Calculated properties

| Crystal | System | Method | Remark | Highest filled level relative to the wurtzite phase's (aligned at the anions) [eV] | Lowest empty level relative to the wurtzite phase's (aligned at the anions) [eV] |
|---|---|---|---|---|---|
| sphalerite-type GaN with Be and Zr occupying 4.17% and 4.17% of the cation sublattice, respectively | zero stress, one Ga44Be2Zr2N48 special quasirandom structure (SQS) | HSE06 on r2SCAN+rVV10 geometries | not checked against measurements | 0.03 | -0.21 |
| sphalerite-type AlN with In and Y occupying 4.17% and 4.17% of the cation sublattice, respectively | zero stress, one Al44In2Y2N48 special quasirandom structure (SQS) | HSE06 on r2SCAN+rVV10 geometries | not checked against measurements | 0.01 | -0.65 |
| rock salt AlN with Ga on 4.17% of the cation sites and Lu on 4.17% of the cation sites | stress-free, one quasi-random Al44Ga2Lu2N48 cell | HSE06 on r2SCAN+rVV10 geometries | not checked against measurements | 0.91 | 0.83 |